Calculated properties

HSE06 gives YCrO3 (space group Pnma) an average altermagnetic splitting ⟨ΔE⟩ from HSE06 of 0.022 eV. a study of an altermagnet's splitting in HSE06 (with r2SCAN+rVV10's k-mesh correction) predicts that monoclinic Cl3CrH4N (space group #9) (remark: from a coarse k-mesh) has an average altermagnetic splitting ⟨ΔE⟩ from HSE06 of 0.094 eV. HSE06 gives hexagonal MgMn2Se3 (space group #193) an average altermagnetic splitting ⟨ΔE⟩ from HSE06 of 0.175 eV. HSE06 predicts that Li3FeN2 (space group I-42d) has an average altermagnetic splitting ⟨ΔE⟩ from HSE06 of 0.046 eV. a test of r2SCAN+U's magnetic order (no splitting calculated) predicts that orthorhombic In2O5V (space group #33) (remark: not an altermagnet, but too close in energy to one to be ranked) has an average altermagnetic splitting ⟨ΔE⟩ from HSE06 of 0.000 eV. a test of r2SCAN's magnetic order (no splitting calculated) gives monoclinic CuHg2NiO4 (space group #13) an average altermagnetic splitting ⟨ΔE⟩ from HSE06 of 0.000 eV. HSE06 predicts that Cu2MoO5 (space group I41/a) has an average altermagnetic splitting ⟨ΔE⟩ from HSE06 of 0.165 eV. a test of r2SCAN's magnetic order (no splitting calculated) predicts that tetragonal O4TcV (space group #109) (remark: not an altermagnet) has an average altermagnetic splitting ⟨ΔE⟩ from HSE06 of 0.000 eV. HSE06 predicts that MgV4O5 (space group I4/m) has an average altermagnetic splitting ⟨ΔE⟩ from HSE06 of 0.108 eV. a test of r2SCAN+rVV10's magnetic order (no splitting calculated) gives triclinic Br10CoPr6 (space group #2) an average altermagnetic splitting ⟨ΔE⟩ from HSE06 of 0.000 eV. a test of r2SCAN+U's magnetic order (no splitting calculated) gives orthorhombic dimolybdenum pentoxide (space group #52) (remark: not an altermagnet) an average altermagnetic splitting ⟨ΔE⟩ from HSE06 of 0.000 eV. HSE06 gives orthorhombic Fe2O6PbTe (space group #36) an average altermagnetic splitting ⟨ΔE⟩ from HSE06 of 0.039 eV. a test of r2SCAN+U's magnetic order (no splitting calculated) gives γ-trititanium pentaoxide (space group #15) (remark: not an altermagnet) an average altermagnetic splitting ⟨ΔE⟩ from HSE06 of 0.000 eV. HSE06 gives monoclinic F3Li6Mn2O5 (space group #9) an average altermagnetic splitting ⟨ΔE⟩ from HSE06 of 0.434 eV. a test of r2SCAN+U's magnetic order (no splitting calculated) gives rhombohedral ordered CrBr1.5Cl1.5 (space group #155) (remark: not an altermagnet) an average altermagnetic splitting ⟨ΔE⟩ from HSE06 of 0.000 eV. a study of an altermagnet's splitting in HSE06 (with r2SCAN's k-mesh correction) predicts that NdCu2O4 (space group C2/c) (remark: from a coarse k-mesh) has an average altermagnetic splitting ⟨ΔE⟩ from HSE06 of 0.032 eV.